Simulation summary

DFT (PBEsol) run on triclinic Pd2Cu13 (P-1), Pt_{Pd} center, 1 out of 4 finished: density of states within about 0.4 eV of the Fermi level = 0.322 states/eV per atom